Calculated properties

Task: estimate the RPBE-D3//r²SCAN+rVV10 result for HI on the 2×1 reconstructed Si(100) surface terminated by one Cl per dimer atom (0.85 intact molecules per nm²) (remark: not checked against measurements).
Answer: binding energy to the surface (negative if bound) -0.16 eV

Q: What does HSE06-D3//r²SCAN+rVV10 give for HI on α-cristobalite SiO$_2$(101) with 2.4 trimethylsiloxy and 2.4 OH groups per nm² (0.61 intact molecules per nm²) (remark: not checked against measurements; one of several forms of this termination)?
A: The binding energy to the surface (negative if bound) is -0.46 eV.

Task: estimate the RPBE-D3//r²SCAN+rVV10 result for di-sec-butylamine adsorbed on hydroxylated α-Al2O3(0001), with 15.3 bridging OH per nm² (0.73 intact molecules per nm²) (remark: not checked against measurements).
Answer: binding energy to the surface (negative if bound) -0.96 eV

Q: What does HSE06-D3//r²SCAN+rVV10 give for H$_2$O on hydroxylated monoclinic HfO$_2$(-111) with 2.3 terminal and 2.3 bridging OH per nm² (0.76 intact molecules per nm²) (remark: not checked against measurements)?
A: The binding energy to the surface (negative if bound) is -1.31 eV.